DFT results

the gas-phase dissociative ionization e⁻ + SnHBr3 → SnBr3⁺ + H + 2 e⁻ was studied in ωB97M-V//ωB97X-D3(BJ) (remark: not checked against measurements), where its 0 K thermochemical limit for the reaction equals 11.08 eV.
Within r²SCAN-D4//ωB97X-D3(BJ), the dissociative (e,2e) reaction of gas-phase NFBr leading to neutral NF and the Br⁺ ion (remark: not checked against measurements) is found to have a 0 K thermochemical limit for the reaction of 13.43 eV.
the gas-phase EI fragmentation pathway WOCl4(OH2) + e⁻ → [WOCl4]⁺ + H2O + 2e⁻ was studied in B2GP-PLYP-D3(BJ)//ωB97X-D3(BJ) (remark: not checked against measurements), where its 0 K thermochemical limit for the reaction equals 10.94 eV.
Within PBE0-D3(BJ)//ωB97X-D3(BJ), the loss of I⁻ from ICN on gas-phase electron attachment to leave neutral CN (parent molecule: cyanogen iodide) (remark: not checked against measurements) is found to have a 0 K thermochemical limit for the reaction of 0.52 eV.
Within B2GP-PLYP-D3(BJ)//ωB97X-D3(BJ), the loss of Cl⁻ from FeCl2(CO) on gas-phase electron attachment to leave neutral FeCl(CO) (remark: not checked against measurements; spin-contaminated) is found to have a 0 K thermochemical limit for the reaction of 0.30 eV.
Within CCSD(T)//ωB97X-D3(BJ), dissociative attachment (e + Ge(NH2) → NH2⁻ + Ge, gas phase) (remark: not checked against measurements; an atom's spin-orbit lowering may be too small) is found to have a 0 K thermochemical limit for the reaction of 2.89 eV.
the gas-phase dissociative ionization e⁻ + GeMe3(SiH3) → GeMe3⁺ + SiH3 + 2 e⁻ was studied in B2GP-PLYP-D3(BJ)//ωB97X-D3(BJ) (remark: not checked against measurements), where its 0 K thermochemical limit for the reaction equals 9.41 eV.
Within PBE0-D3(BJ)//ωB97X-D3(BJ), the gas-phase ion-pair formation e⁻ + InF3(NHMe2) → InF2(NHMe2)⁺ + F⁻ + e⁻ (remark: not checked against measurements) is found to have a 0 K thermochemical limit for the reaction of 8.67 eV.
Within ωB97M-V//ωB97X-D3(BJ), the dipolar dissociation (DD) channel e⁻ + BiBr3 → Br⁻ + [BiBr2]⁺ + e⁻ (gas phase) (remark: not checked against measurements) is found to have a 0 K thermochemical limit for the reaction of 7.35 eV.
the gas-phase ion-pair formation e⁻ + B(NHMe)3 → B(NHMe)2⁺ + NHMe⁻ + e⁻ was studied in r²SCAN-D4//ωB97X-D3(BJ) (remark: not checked against measurements), where its 0 K thermochemical limit for the reaction equals 9.95 eV.
Within ωB97M-V//ωB97X-D3(BJ), the gas-phase dissociative ionization e⁻ + Ti(NMe2)2 → Ti(NMe2)⁺ + NMe2 + 2 e⁻ (remark: not checked against measurements) is found to have a 0 K thermochemical limit for the reaction of 9.26 eV.
Within PBE0-D3(BJ)//ωB97X-D3(BJ), the gas-phase ion-pair formation e⁻ + GeHMe2 → GeHMe⁺ + CH3⁻ + e⁻ (remark: not checked against measurements) is found to have a 0 K thermochemical limit for the reaction of 10.53 eV.
Within PBE0-D3(BJ)//ωB97X-D3(BJ), the gas-phase electron-impact dissociative ionization Ga(NH3) + e⁻ → Ga⁺ + NH3 + 2e⁻ (remark: not checked against measurements) is found to have a 0 K thermochemical limit for the reaction of 6.44 eV.
the formation of the VO(NH2)⁺/NH2⁻ ion pair in electron collisions with free VO(NH2)2 molecules was studied in B2GP-PLYP-D3(BJ)//ωB97X-D3(BJ) (remark: not checked against measurements; spin-contaminated), where its 0 K thermochemical limit for the reaction equals 10.86 eV.
Within ωB97M-V//ωB97X-D3(BJ), the dissociative (e,2e) reaction of gas-phase GeH2(C2H4) leading to neutral GeH(C2H4) and the H⁺ ion (remark: not checked against measurements) is found to have a 0 K thermochemical limit for the reaction of 16.28 eV.
Within ωB97M-V//ωB97X-D3(BJ), the gas-phase ion-pair formation e⁻ + tBu-dad → (CH3)2CNCHCHNC(CH3)3⁺ (rearranged) + CH3⁻ + e⁻ (parent molecule: 1,4-di-tert-butyl-1,4-diazabutadiene) (remark: not checked against measurements) is found to have a 0 K thermochemical limit for the reaction of 8.14 eV.
Within B2GP-PLYP-D3(BJ)//ωB97X-D3(BJ), the gas-phase dissociative electron attachment e⁻ + GeMe3(dmae) → GeMe2(dmae)⁻ + CH3 (dmae: 2-dimethylaminoethoxo) (remark: not checked against measurements) is found to have a 0 K thermochemical limit for the reaction of 1.83 eV.
Within PBE0-D3(BJ)//ωB97X-D3(BJ), the dipolar dissociation (DD) channel e⁻ + SiBrI2 → Br⁻ + [SiI2]⁺ + e⁻ (gas phase) (remark: not checked against measurements) is found to have a 0 K thermochemical limit for the reaction of 7.76 eV.
the gas-phase ion-pair formation e⁻ + Sb(SiMe3)3 → Sb(SiMe3)2⁻ + SiMe3⁺ + e⁻ was studied in B2GP-PLYP-D3(BJ)//ωB97X-D3(BJ) (remark: not checked against measurements), where its 0 K thermochemical limit for the reaction equals 7.24 eV.
Within ωB97M-V//ωB97X-D3(BJ), the dissociative (e,2e) reaction of gas-phase TiHF leading to neutral TiH and the F⁺ ion (remark: not checked against measurements) is found to have a 0 K thermochemical limit for the reaction of 23.75 eV.
Within ωB97M-V//ωB97X-D3(BJ), the loss of Cl⁻ from TaClBr2 on gas-phase electron attachment to leave neutral TaBr2 (remark: not checked against measurements; a ground state's spin is unsure) is found to have a 0 K thermochemical limit for the reaction of 1.22 eV.
Within B2GP-PLYP-D3(BJ)//ωB97X-D3(BJ), the gas-phase dissociative electron attachment e⁻ + RuO2F → RuOF⁻ + O (remark: not checked against measurements; a ground state's spin is unsure) is found to have a 0 K thermochemical limit for the reaction of 3.19 eV.
the gas-phase DEA reaction RuF2Cl2 + e⁻ → RuF2Cl⁻ + Cl was studied in r²SCAN-D4//ωB97X-D3(BJ) (remark: not checked against measurements; a ground state's spin is unsure), where its 0 K thermochemical limit for the reaction equals -0.33 eV.
Within B2GP-PLYP-D3(BJ)//ωB97X-D3(BJ), the gas-phase dissociative electron attachment e⁻ + RuF3 → RuF2⁻ + F (remark: not checked against measurements) is found to have a 0 K thermochemical limit for the reaction of 1.11 eV.
dissociative electron ionisation of an isolated OsBr3 molecule into OsBr2⁺, atomic bromine and 2 outgoing electrons was studied in ωB97M-V//ωB97X-D3(BJ) (remark: not checked against measurements), where its 0 K thermochemical limit for the reaction equals 11.60 eV.
the gas-phase ion-pair formation e⁻ + GaHEt → GaEt⁺ + H⁻ + e⁻ was studied in CCSD(T)//ωB97X-D3(BJ) (remark: not checked against measurements), where its 0 K thermochemical limit for the reaction equals 8.37 eV.
the gas-phase dissociative ionization e⁻ + C3H8 → nPr⁺ (rearranged) + H + 2 e⁻ (parent molecule: propane) was studied in PBE0-D3(BJ)//ωB97X-D3(BJ), where its 0 K thermochemical limit for the reaction equals 11.34 eV.
the gas-phase dissociative electron attachment e⁻ + GeMe3(O2CH) → GeMe3⁻ + O2CH was studied in r²SCAN-D4//ωB97X-D3(BJ) (remark: not checked against measurements), where its 0 K thermochemical limit for the reaction equals 3.08 eV.
Within PBE0-D3(BJ)//ωB97X-D3(BJ), the gas-phase dissociative ionization e⁻ + GaMe(hfac) → Ga(hfac)⁺ + CH3 + 2 e⁻ (hfac: hexafluoroacetylacetonato) (remark: not checked against measurements) is found to have a 0 K thermochemical limit for the reaction of 10.43 eV.
Within CCSD(T)//ωB97X-D3(BJ), the gas-phase dissociative ionization e⁻ + HfCpMe → HfMe + Cp⁺ + 2 e⁻ (remark: not checked against measurements) is found to have a 0 K thermochemical limit for the reaction of 12.74 eV.
the gas-phase dissociative electron attachment e⁻ + Ni(EtCp)2 → Ni(EtCp)⁻ + EtCp was studied in ωB97M-V//ωB97X-D3(BJ) (remark: not checked against measurements; a ground state's spin is unsure), where its 0 K thermochemical limit for the reaction equals 2.87 eV.
dissociative electron ionisation of an isolated ReO2F molecule into ReO2⁺, atomic fluorine and 2 outgoing electrons was studied in B2GP-PLYP-D3(BJ)//ωB97X-D3(BJ) (remark: not checked against measurements; a ground state's spin is unsure), where its 0 K thermochemical limit for the reaction equals 15.10 eV.